DFT results

* CH2 adsorbed on the Ir(211) surface precovered with 8.2 × 10^14 CH3/cm², surface cell area 1.09 nm²: r²SCAN+rVV10//rev-vdW-DF2 (remark: the same calculation in rev-vdW-DF2 missed its lab check on clean surfaces; the layer rearranges into a higher form than its reference, and a lower one may exist) formation energy with CH4(g) and H2(g) as reference states 1.25 eV, change in E_ads with respect to the pristine surface (positive = less strongly bound) 1.21 eV